Simulation summary

trigonal Na5Cr(PO4)2F2 [P-3, no. 147] / r2SCAN+U / Cr local moment 2.41 μ_B
monoclinic rubidium barium neptunium oxide (Rb2Ba2NpO6) [C2/m, no. 12] / DFT-r2SCAN / Np local moment 1.03 μ_B
monoclinic potassium scandium chromium chloride (KScCrCl6) [C2/c, no. 15] / r2SCAN+U+rVV10 / Cr local moment 3.45 μ_B
orthorhombic Mn-Fe-Co compound MnFeCo14 [Cmmm, no. 65] / DFT-r2SCAN / Mn local moment 3.34 μ_B / Fe local moment 2.99 μ_B
tetragonal V-Ni-Pd compound VNiPd14 [P4/mmm, no. 123] / DFT-r2SCAN / V local moment -1.60 μ_B / Ni local moment 1.09 μ_B
NaEuPS4 [P21/m] / DFT-r2SCAN / Eu local moment 6.84 μ_B
triclinic AgCr(PO4)2 [P-1, no. 2] / r2SCAN+U / Ag local moment -0.42 μ_B / Cr local moment 1.76 μ_B
YSc3 [P-6m2] / DFT-r2SCAN / Y local moment 0.34 μ_B
Sc2PtAl3 [P63/mmc] / DFT-r2SCAN / Sc local moment 0.32 μ_B / Pt local moment 0.05 μ_B
CoPd5 [R32] / DFT-r2SCAN / Co local moment 2.41 μ_B
rhombohedral potassium actinium plutonium telluride (K4Ac3PuTe8) [R-3m, no. 166] / r2SCAN+rVV10 / Pu local moment 5.00 μ_B
tetragonal cesium cobalt chloride (Cs3CoCl5) [I4/mcm, no. 140] / r2SCAN+U+rVV10 / Co local moment 2.57 μ_B [expt.: ordered moment = 3.2 μB (tetragonal, for Co, neutron diffraction)]
rhombohedral V-W-Cr-Rh compound VWCrRh9 [R3m, no. 160] / DFT-r2SCAN / V local moment -0.37 μ_B / Cr local moment 2.70 μ_B
tetragonal titanium bismuth hydride (TiBiH) [P4/nmm, no. 129] / r2SCAN+rVV10 / Ti local moment 0.08 μ_B
YCr2Fe2 [I4/mmm] / DFT-r2SCAN / Y local moment 0.09 μ_B / Cr local moment 2.35 μ_B / Fe local moment -2.17 μ_B
tetragonal Ni-Pt-Cu compound Ni4Pt4Cu5 [I4/m, no. 87] / DFT-r2SCAN / Ni local moment 0.89 μ_B / Pt local moment 0.18 μ_B